{"formula": "WC", "sg": "P-6m2", "case": "free-standing 0.76 nm thick (10-10) film, 6 atomic layers, unlike faces with the top one C-terminated, 300 K, current along [1-210]", "xc": "PBEsol + non-self-consistent spin-orbit coupling on rescaled r2SCAN geometries", "remark": "not checked against measurements; a lower magnetic state may have been missed; functionals differ widely on its moments", "ballistic-limit G/W (chemical potential shift Δμ = -0.2 eV) [G₀/nm]": 12.0, "ballistic-limit G/W (chemical potential shift Δμ = -0.1 eV) [G₀/nm]": 12.1, "ballistic-limit G/W (chemical potential shift Δμ = +0.1 eV) [G₀/nm]": 9.24, "ballistic-limit G/W (chemical potential shift Δμ = +0.2 eV) [G₀/nm]": 7.83}
{"formula": "the reaction SiCl2I2* → SiCl2I* + I* on Si-terminated C49-TiSi2(021) (axes a < c < b)", "xc": "optB88-vdW//rev-vdW-DF2", "remark": "the same calculation in rev-vdW-DF2 missed its lab check", "forward activation barrier from the adsorbed reactant [eV]": 0.01, "E_TS relative to the gas-phase reactant [eV]": -0.68}
{"formula": "bond-cleaving attack of F⁻ in water on the Ti–N bond of Ti(OH)3-NH2 (a model cluster for an oxidized Ti nitride surface)", "case": "1 M etchant, 3 more waters treated explicitly, bond from the metal to the incoming group forms first", "xc": "ωB97M-V/SMD//B3LYP-D4", "remark": "this method missed its lab check; includes the metal's uptake of water; the metal may hold too few waters", "E_elec(RC) rel. to isolated reactants [kJ mol⁻¹]": -68.5, "ΔE‡_el (separated reactants → TS1, Ti-F bond formation) [kJ mol⁻¹]": -62.2, "ΔE_el of the intermediate vs. separated reactants (scissile bond intact, new non-aqua ligand on the metal) [kJ mol⁻¹]": -102.0, "electronic energy of the second saddle point (Ti-N breaking) relative to the separated-reactant asymptote [kJ mol⁻¹]": -70.3, "electronic energy of the post-reaction complex with respect to the separated reactants [kJ mol⁻¹]": -76.5}
{"formula": "a single W adatom on W(110) with Ru in a quarter of its top layer", "xc": "RPBE", "remark": "not checked against measurements; the added element's arrangement is assumed", "hopping diffusion barrier E_hop along the lowest-barrier direction [eV]": 1.187}
{"formula": "gaseous Ca(allyl)2⁺", "case": "doublet, cation of: bis(allyl)calcium", "xc": "ωB97X-D3(BJ)", "minimum center–ligand bond length r(Ca–C) [Å]": 2.427, "largest Ca–C separation between centre and ligand [Å]": 2.854, "allyl-Ca-allyl angle [degrees]": 119}
{"formula": "amorphous Si3N4 with 4.3 NH2 and 4.3 NH per nm²", "case": "reaction N-H* + Si2H6 → N-SiH3* + SiH4, 1.16 nm² cell, gas at 10 Pa", "xc": "transition-state theory on optB88-vdW//r2SCAN+rVV10", "remark": "not checked against measurements; its edge-sharing tetrahedra may be unusually reactive; one patch of a glass that a learned potential made; the slab has a lower form; with estimated vibrations", "log10 of the rate coefficient for desorption of the gaseous product in s⁻¹ at 250 °C": 12.4}
{"formula": "an adlayer of CH3O on Al/Rh-terminated RhAl(110)", "case": "1.01 nm² cell", "xc": "rev-vdW-DF2", "Φ(θ = 5.9 nm⁻²) [eV]": 2.66, "average net Bader charge on each adsorbate at 5.9 nm^-2 [e]": -0.86, "Φ(θ = 6.9 nm⁻²) [eV]": 2.96, "average net Bader charge on each adsorbate at 6.9 nm^-2 [e]": -0.85}
{"formula": "second transition state in the aqueous cleavage of the Si-Si bond of Si(SiH3)3-SiH3 (a cluster model of silicon) by HF2⁻", "case": "3 further explicit waters, etchant at 1 mol/L, associative path; at this point: Si-Si breaks and H transfer", "xc": "ωB97M-V/SMD//B3LYP-D4", "Wiberg bond index of the Si–Si bond to the leaving group": 0.14, "IAO-derived charge of the silicon center [e]": 0.46, "intrinsic atomic orbital (IAO) charge of the departing silicon [e]": -0.10}
{"formula": "WSi2", "sg": "#139", "case": "C11b structure, (110)[1-11] shear superimposed on a constant hydrostatic tensile stress of 2 GPa, other stress components relaxed, stress and strain relative to the hydrostatic state", "xc": "r²SCAN", "remark": "not checked against measurements", "theoretical shear strength at the first true-stress peak [GPa]": 29.9, "engineering shear strain at peak shear stress [%]": 24.5}
{"formula": "CoSi2", "sg": "Fm-3m", "case": "randomly placed Si vacancies, 2.9 per 100 lattice sites, or 4% of the Si sites, atoms at rest, averaged over directions", "xc": "LDA + Kubo-Greenwood on PBEsol geometries", "remark": "not checked against measurements", "residual electrical resistivity [μΩ cm]": 55.5, "ρ_res/c (c = defect concentration) [μΩ cm per % of sites]": 19}
{"formula": "a-In–Ga–Zn–O with cation ratio In:Ga:Zn = 1:3:2", "case": "O atom (bonded to 1 In, 1 Ga and 2 Zn; 3.76 Å from the defect) at interstitial H (charge -1; as H on metal; nearest metals Zn at 1.8 Å, In at 1.9 Å, Ga at 2.7 Å, In at 3.2 Å and Ga at 3.2 Å)", "xc": "r²SCAN", "remark": "such values missed their lab check; a learned potential made the glass; usually not the lowest form at this charge", "¹⁷O NMR quadrupolar coupling parameter C_Q [MHz]": -3.82, "asymmetry η_Q of the quadrupole coupling tensor": 0.40}
{"formula": "diamond cubic Si", "sg": "#227", "case": "substitutional Se impurity neighboring a substitutional As impurity, total magnetic moment 0 μB for q = +1 and 1 μB for q = 0", "xc": "r²SCAN", "remark": "depends on the cell's size; such barriers missed their lab check, and real ones can be far lower", "nonradiative electron capture barrier in the Marcus approximation, charge state +1 before capture [eV]": 0.08}